Crystal, Symmetry, Method, Result
sodalite-type Mg4P6N12S, -, r2SCAN shifted to the HSE06 gap, zero-frequency electronic refractive index 1.90; ε_∞ 3.60; 589 nm refractive index 1.93; Abbe's number 48; direct absorption onset at α = 1 μm⁻¹ 6.99 eV; calculated absorption threshold measured from the band-gap energy 0.64 eV
monoclinic copper hafnium fluoride CuHf2F11, "C2/c, no. 15", r2SCAN shifted to the HSE06 gap, zero-frequency electronic refractive index 1.64; ε_∞ 2.67; 589 nm refractive index 1.68; long-wavelength refractive-index anisotropy 0.098; Δn at 589 nm 0.119; Abbe's number 15
BaAg(SO4)2, C2/m, r2SCAN shifted to the HSE06 gap, zero-frequency electronic refractive index 1.84; ε_∞ 3.40; 589 nm refractive index 2.28; long-wavelength refractive-index anisotropy 0.405; Δn at 589 nm 1.291; direct absorption onset at α = 1 μm⁻¹ 2.28 eV
orthorhombic strontium cerium sulfide SrCeS3, "Pnma, no. 62", r2SCAN shifted to the HSE06 gap, zero-frequency electronic refractive index 2.77; ε_∞ 7.70; 589 nm refractive index 3.45; long-wavelength refractive-index anisotropy 0.090; Δn at 589 nm 0.302; direct absorption onset at α = 1 μm⁻¹ 1.74 eV
Ca2PtSnO6, P21/c, r2SCAN shifted to the HSE06 gap, zero-frequency electronic refractive index 2.23; ε_∞ 4.96; 589 nm refractive index 2.33; long-wavelength refractive-index anisotropy 0.019; Δn at 589 nm 0.020; Abbe's number 14
cubic potassium barium iodide K6BaI8, "Fm-3m, no. 225", r2SCAN shifted to the HSE06 gap + SOC, zero-frequency electronic refractive index 1.74; ε_∞ 3.02; 589 nm refractive index 1.78; Abbe's number 25; direct absorption onset at α = 1 μm⁻¹ 4.81 eV; calculated absorption threshold measured from the band-gap energy 0.02 eV
monoclinic C16H12N2S2, "P21/m, no. 11", r2SCAN+rVV10 shifted to the HSE06 gap, zero-frequency electronic refractive index 2.07; ε_∞ 4.29; 589 nm refractive index 2.27; long-wavelength refractive-index anisotropy 0.622; Δn at 589 nm 0.884; direct absorption onset at α = 1 μm⁻¹ 2.46 eV
triclinic CoSb(PO4)2, "P-1, no. 2", r2SCAN+U shifted to the HSE06 gap, zero-frequency electronic refractive index 1.79; ε_∞ 3.20; 589 nm refractive index 1.82; long-wavelength refractive-index anisotropy 0.045; Δn at 589 nm 0.048; Abbe's number 30